First-principles data

formula	symmetry	theory	result
MoSe<sub>4</sub>At	#2	r2SCAN+rVV10	average net Bader charge per Mo atom 1.20 e; average net Bader charge per Se atom -0.25 e; average net Bader charge per At atom -0.22 e
CuNb4C2S4	P3m1	r2SCAN+rVV10	average net Bader charge per Cu atom 0.56 e; average net Bader charge per Nb atom 1.75 e; average net Bader charge per C atom -1.90 e; average net Bader charge per S atom -0.94 e
Sr2AlH7	C2/c	r2SCAN	average net Bader charge per Sr atom 1.53 e; average net Bader charge per Al atom 2.35 e; average net Bader charge per H atom -0.77 e
Ca<sub>2</sub>Co<sub>5</sub>Ge<sub>4</sub>	#69	r2SCAN	average net Bader charge per Ca atom 1.41 e; average net Bader charge per Co atom -0.30 e; average net Bader charge per Ge atom -0.33 e
Rb<sub>2</sub>BiPuO<sub>6</sub>	#225	r2SCAN+U	average net Bader charge per Rb atom 0.85 e; average net Bader charge per Bi atom 2.07 e; average net Bader charge per Pu atom 2.73 e; average net Bader charge per O atom -1.08 e
LaAu<sub>11</sub>Ga	#12	r2SCAN	average net Bader charge per La atom 1.83 e; average net Bader charge per Au atom -0.24 e; average net Bader charge per Ga atom 0.77 e
Na<sub>3</sub>Ac<sub>2</sub>NpTe<sub>6</sub>	#12	r2SCAN+rVV10	average net Bader charge per Na atom 0.86 e; average net Bader charge per Ac atom 1.90 e; average net Bader charge per Np atom 1.70 e; average net Bader charge per Te atom -1.35 e
Ag<sub>2</sub>CdTiS<sub>4</sub>	#121	r2SCAN	average net Bader charge per Ag atom 0.46 e; average net Bader charge per Cd atom 0.98 e; average net Bader charge per Ti atom 1.81 e; average net Bader charge per S atom -0.93 e
β-Ga2O3	C2/m	r2SCAN	average net Bader charge per Ga atom 1.99 e; average net Bader charge per O atom -1.32 e
C9H11BrN2O4	P21	r2SCAN+rVV10	average net Bader charge per C atom 0.24 e; average net Bader charge per H atom 0.25 e; average net Bader charge per O atom -0.86 e; average net Bader charge per N atom -0.39 e; average net Bader charge per Br atom -0.71 e
Ca<sub>2</sub>LaZn<sub>2</sub>In<sub>2</sub>	#166	r2SCAN	average net Bader charge per Ca atom 1.27 e; average net Bader charge per La atom 1.41 e; average net Bader charge per Zn atom -0.61 e; average net Bader charge per In atom -1.36 e
Mn<sub>4</sub>SnS<sub>8</sub>	#166	r2SCAN	average net Bader charge per Mn atom 1.34 e; average net Bader charge per Sn atom 1.35 e; average net Bader charge per S atom -0.84 e
Gd<sub>3</sub>NpO<sub>4</sub>Br<sub>4</sub>	#38	r2SCAN+rVV10	average net Bader charge per Gd atom 2.10 e; average net Bader charge per Np atom 2.08 e; average net Bader charge per O atom -1.35 e; average net Bader charge per Br atom -0.75 e
Ba<sub>5</sub>Ge<sub>2</sub>Bi	#140	r2SCAN	average net Bader charge per Ba atom 1.10 e; average net Bader charge per Ge atom -1.69 e; average net Bader charge per Bi atom -1.93 e
HgPtCl6	C2/c	r2SCAN+rVV10	average net Bader charge per Hg atom 0.95 e; average net Bader charge per Pt atom 1.08 e; average net Bader charge per Cl atom -0.34 e
Y<sub>5</sub>Te<sub>6</sub>	#12	r2SCAN+rVV10	average net Bader charge per Y atom 1.72 e; average net Bader charge per Te atom -1.43 e